Simulation summary

LaGa₀.₅Sc₀.₅O₃–YScO₃ heterointerface, strained to YScO₃ (001) by a dielectric-dependent hybrid + spin-orbit coupling => valence band offset ΔE_v (positive if lower in YScO₃) 0.025 eV, computed E_g(LaGa₀.₅Sc₀.₅O₃) 6.630 eV, computed E_g(YScO₃) 6.718 eV
film of Ag₃Co on a-HfO₂ by r²SCAN (remark: a learned potential made the glass; this method failed a lab check: effective work function on HfO₂) => effective work function 4.093 eV
Ge/Si0.28125Ge0.71875 on Si0.25Ge0.75(110) by HSE06 + spin-orbit coupling => conduction band offset ΔE_c (positive if lower in Ge) 0.019 eV, valence band offset ΔE_v (positive if lower in Si₀.₂₈₁₂₅Ge₀.₇₁₈₇₅) 0.283 eV, computed E_g(Ge) 0.646 eV, computed E_g(Si₀.₂₈₁₂₅Ge₀.₇₁₈₇₅) 0.948 eV
LaSi on β-Ga2O3(001) by r²SCAN => interfacial energy -3.23 J/m^2
TiN(001)/InP(001) interface with Al substituted for In, 1.43×10¹⁴ per cm² by HSE (remark: an idealized interface; the same calculation in r2SCAN failed its lab check on Si and Ge) => energy of segregation to the interface from within InP -0.20 eV
Au₃Cu/diamond(100) stack by r²SCAN => interfacial energy 4.72 J/m^2
GaAs₀.₆₂₅P₀.₁₂₅Sb₀.₂₅–Al₀.₁₂₅Ga₀.₈₇₅As₀.₉₃₇₅Sb₀.₀₆₂₅ heterointerface, strained to In₀.₀₆₂₅Ga₀.₉₃₇₅As (001) by HSE06 + spin-orbit coupling => conduction band offset ΔE_c (positive if lower in GaAs₀.₆₂₅P₀.₁₂₅Sb₀.₂₅) -0.041 eV, valence band offset ΔE_v (positive if lower in Al₀.₁₂₅Ga₀.₈₇₅As₀.₉₃₇₅Sb₀.₀₆₂₅) 0.277 eV, computed E_g(GaAs₀.₆₂₅P₀.₁₂₅Sb₀.₂₅) 1.049 eV, computed E_g(Al₀.₁₂₅Ga₀.₈₇₅As₀.₉₃₇₅Sb₀.₀₆₂₅) 1.286 eV
TiOs on ZnO(0001) by r²SCAN => interfacial energy -0.42 J/m^2
film of crystalline Ag₃Pt on a-HfSiO₄, with 2 O/nm² at the interface by r²SCAN (remark: a learned potential made the glass; this method failed its lab check) => effective work function 5.958 eV
Au₅Sn/4H-SiC(0001) stack by r²SCAN with HSE06 band edges (remark: this method failed its lab check) => n-type SBH 1.57 eV, p-type SBH 1.56 eV
Cmcm InBr(111) on I41/amd TiO2(101) by r²SCAN+rVV10 with HSE06 band edges => valence band offset ΔE_v (positive if lower in TiO₂) 3.31 eV, conduction band offset ΔE_c (positive if lower in TiO₂) 1.02 eV
TaN(101̄1) [P6̄m2]/CaGeN₂(110) junction by r²SCAN+rVV10 (remark: this method failed a lab check: work of separation) => work of separation per unit area 3.57 J/m^2